First-principles data

- Hf3Te2 (space group I4/mmm), Sn substituting for Hf (10-fold site), 1 in 15: BEEF-vdW D(E) averaged from about 0.4 eV below to about 0.4 eV above EF 0.571 states/eV per atom
- Hf5NbRu6 (space group Immm): LDA (remark: doubtful: it includes the strain energy of another functional's geometry) ΔHf -0.69 eV per atom
- Al3 Ge2 Nb1 O14 Sr3 (space group P321): HSE06 computed band gap 5.56 eV
- Ba2IrO4 (space group I4/mmm), (100) surface, 8.0 Å film: r2SCAN average nearest-neighbour interatomic distance 2.176 Å, distance between the top and bottom atomic planes of the slab 6.913 Å, minimum atomic pair distance r_min 1.848 Å
- Pb1 S1 Se1 Sn1 (space group P21/m), (010) surface, 4.2 Å thick layer: LDA electron affinity χ 3.74 eV
- HfTa2C2 (space group Immm), neutral Ta vacancy, 35-atom cell, from the pure elements: PET-OMat-S (machine-learned potential) formation energy E_f 4.29 eV
- Ag1 Nb1 Se3 (space group Cmcm), (100) surface, 3.5 Å thick layer: HSE06 computed band gap 1.44 eV
- Ag1 As2 Sc1 (space group P4/nmm): r2SCAN mean atomic volume 18.7 A^3/atom
- Al2 Ba2 Ca1 Pt7 (space group C2/m), gallium on the aluminum site, 1 out of 6: HSE03 D(E) averaged from about 0.4 eV below to about 0.4 eV above EF 0.311 states/eV per atom
- Ga1 Hf2 Ni2 Sb1 (space group I-42d): r2SCAN mean atomic volume 17.6 A^3/atom
- Br6 In2 Pb1 (space group R3), mercury on the indium site (site 1 of 2), 1 out of 8: SCAN+rVV10 total spin moment ms of the cell 0.998 μB, highest spin magnetic moment among all atomic sites 0.106 μB
- TiSnTaSe6 (space group P3m1), P substituting for Se (site 6 of 6), 1 in 24: r²SCAN+D3(BJ) D(E) averaged from about 0.4 eV below to about 0.4 eV above EF 0.307 states/eV per atom
- Al5 Ga1 N3 P3 (space group P3m1), germanium on the phosphorus site (next to 4 Al), 1 out of 12: r²SCAN+D3(BJ) (remark: doubtful) substitutional energy 2.32 eV
- Au1 Sb1 Te2 (space group Cmmm), neutral tellurium-on-antimony antisite defect, 32-site supercell, all Δμ = 0 relative to the elemental phases: r2SCAN formation energy E_f 0.01 eV
- S1 Te3 Ti2 (space group Pm), bismuth on the tellurium site (site 2 of 3), 1 out of 12: rVV10 substitutional energy 1.25 eV
- Ge3 Mo5 (space group C2/c), rhenium on the molybdenum site (6-fold site), 1 out of 20: PBEsol D(E) averaged from about 0.4 eV below to about 0.4 eV above EF 0.712 states/eV per atom
- Sc6Te2Se (space group C2/m): PET-MAD-S 1.6 (machine-learned potential) (remark: without LO-TO splitting) highest phonon wavenumber at q = 0 (without LO–TO splitting) 286 1/cm
- B1 Mg3 N3 (space group P4/mmm), mercury on the boron site, 1 out of 8: AM05 (remark: doubtful) computed maximum gap around the Fermi energy 1.059 eV
- S1 Sb2 Te2 (space group R-3m): HSE06+D3 computed smallest direct gap 0.389 eV, orientationally averaged effective hole mass (harmonic average) 0.119 m₀
- Au2 Mn1 Sn6 (space group Immm): PBEsol frequency of the lowest Γ-point optical mode (negative values denote imaginary frequencies) 46.67 1/cm
- Sc3PTe (space group P21/m), (010) surface, 5.8 Å film: PBEsol D(E) averaged from about 0.2 eV below to about 0.2 eV above EF 1.144 states/eV per atom
- Nb2 Si2 Ti1 (space group P4/mbm): PBEsol mean atomic volume 15.3 A^3/atom
- HfSSe (space group C2/m), sheet, 2 layers: vdW-DF-cx computed band gap 0.66 eV
- Cr1 Mn1 Nb2 (space group P4/mmm), neutral chromium-on-niobium antisite defect, 32 atoms per supercell: SCAN+rVV10 D(E) averaged from about 0.4 eV below to about 0.4 eV above EF 0.673 states/eV per atom
- O6 Pt1 Ra2 Sr1 (space group Fm-3m), (110) surface, 9.1 Å thick layer: HSE06 D(E) averaged from about 0.2 eV below to about 0.2 eV above EF 0.284 states/eV per atom
- Hf2 In3 Rh2 Sc1 (space group Ama2): r2SCAN average bond length from Sc to its 12 closest atoms 3.037 Å
- VTeSe4 (space group C2/m), sheet, 1 layer: r²SCAN+SOC vacuum work function 5.65 eV
- Nb1 Ni3 (space group P63/mmc): TASK D(E) averaged from about 0.2 eV below to about 0.2 eV above EF 0.508 states/eV per atom
- HgI2 (space group I41/amd): LDA orientationally averaged effective hole mass (harmonic average) 0.570 m₀ [lab value: HgI2 (phase not stated): hole mass 1.55 m_e (along c, polaron mass, at 5 K or lower, cyclotron resonance)]
- Co4 Fe1 Ni3 (space group P-6m2): MEAM (force field) mean atomic volume 11.1 A^3/atom
- Sc2S3 (space group Fddd), Ru substituting for Sc (site 2 of 2), 1 in 16: PBEsol total spin moment ms of the cell 1 μB, highest spin magnetic moment among all atomic sites 0.607 μB
- Au5 Ba2 Ge3 (space group P-4m2), neutral argon in an interstitial position, 30 atoms per supercell: r2SCAN largest atomic shift in the host crystal 1.141 Å